* bare wz-ZnO(101̄0) surface, reaction WF5* → WF4* + F* (further dissociation; following WF6 → WF5* + F*; the grafted W is bonded to one O of the surface), cell cross-section 1.34 nm² parallel to the surface: RPBE//r2SCAN+rVV10 (remark: not checked against measurements) energy barrier from a local minimum to a saddle point, largest along the path 0.65 eV, E_a,rev (largest minimum-to-saddle rise) 0.59 eV
* 2H-WSe₂:V (P63/mmc, 12.5% W-site substitution, [V] = 2.0×10²¹ cm⁻³), bulk layered material, ordered neutral dopants, lattice constants fixed at pristine r2SCAN+rVV10 values, SOC neglected: TASK on r2SCAN+rVV10 geometries (remark: not checked against measurements) total spin moment per impurity 0.82 μB, local spin moment m_V 0.94 μB, magnetic moment on the neighbours of V -0.22 μB